Task: estimate the DFT (PBEsol) result for an antimony atom occupying a selenium lattice site (Sb_Se) (4-fold site) in monoclinic Ag2SiSe3 [P2_1/c] (1/12 substitution).
Answer: net magnetic moment of the simulation cell (spin only) 1 μB and maximum spin magnetic moment on a single atom 0.228 μB

Task: estimate the PBEsol+U+SOC result for a chromium atom occupying a scandium lattice site (Cr_Sc) in 2H-ScCuO2 (25% Cr doping).
Answer: net magnetic moment of the simulation cell (spin only) 2.998 μB, maximum spin magnetic moment on a single atom 3.084 μB and max. abs. orbital moment on a single atom 0.041 μB

Task: estimate the LAK result for a neutral lithium interstitial defect (Li_i) in rhombohedral RbCrSe2 [R-3m] (supercell of 28 atoms).
Answer: net magnetic moment of the simulation cell (spin only) 22 μB and maximum spin magnetic moment on a single atom 3.367 μB

Q: What does mBJ give for a neutral boron-on-nitrogen antisite defect (B_N) in hexagonal magnesium boron nitride (Mg3BN3) [P6_3/m] (supercell of 28 atoms)?
A: The net magnetic moment of the simulation cell (spin only) is 2 μB and the maximum spin magnetic moment on a single atom is 0.594 μB.

Q: What does r2SCAN+rVV10 give for Ni substituting for Nb in Nb2O5 [P-1] (1 in 8)?
A: The net magnetic moment of the simulation cell (spin only) is 3 μB and the maximum spin magnetic moment on a single atom is 1.164 μB.

Q: What does DFT (PBEsol) give for a zinc atom occupying a silver lattice site (Zn_Ag) in orthorhombic AgCo2GaF8 [Cmmm] (1/4 substitution) (remark: not the ground state; doubtful: the cell isn't fully relaxed)?
A: The net magnetic moment of the simulation cell (spin only) is 23 μB and the maximum spin magnetic moment on a single atom is 2.512 μB.

Task: estimate the MS0 result for Sr substituting for La in LaSc3O6 [R3] (1 in 4).
Answer: net magnetic moment of the simulation cell (spin only) 0.999 μB and maximum spin magnetic moment on a single atom 0.094 μB

Q: What does DFT (PBEsol) give for an iron atom occupying a germanium lattice site (Fe_Ge) in stannite Cu2HgGeS4 (1/4 substitution) (remark: doubtful: the moment doesn't fit the electron count, so bands are partly filled on this k-mesh)?
A: The net magnetic moment of the simulation cell (spin only) is 3.778 μB and the maximum spin magnetic moment on a single atom is 2.941 μB.

Q: What does r2SCAN+rVV10 give for a neutral vacant oxygen site (Va_O) (5-fold site) in trigonal K2BaMnV2O8 [P-3m1] (supercell of 28 atoms)?
A: The net magnetic moment of the simulation cell (spin only) is 10 μB and the maximum spin magnetic moment on a single atom is 4.341 μB.

Q: What does MS-PBEl give for a gallium atom occupying an aluminum lattice site (Ga_Al) in orthorhombic ZnCrAlS4 [Imma] (1/4 substitution)?
A: The net magnetic moment of the simulation cell (spin only) is 12 μB and the maximum spin magnetic moment on a single atom is 2.946 μB.

Task: estimate the TASK result for a neutral O vacancy (site 3 of 4) in MgCrP2O7 [C2] (33-atom cell).
Answer: net magnetic moment of the simulation cell (spin only) 12 μB and maximum spin magnetic moment on a single atom 3.881 μB

Task: estimate the DFT (PBEsol) result for a germanium atom occupying a gallium lattice site (Ge_Ga) in rhombohedral SrGa2B2O7 [R32] (25% Ge doping) (remark: doubtful).
Answer: net magnetic moment of the simulation cell (spin only) 0.440 μB and maximum spin magnetic moment on a single atom 0.073 μB